Q: What does OFR2 give for Hf2Zr2CN in C2 (remark: doubtful: it includes the strain energy of another functional's geometry)?
A: The mixing enthalpy with respect to I$\bar{4}$m2 Zr$_{4}$CN and I$\bar{4}$m2 Hf$_{4}$CN is 2.736 meV per atom.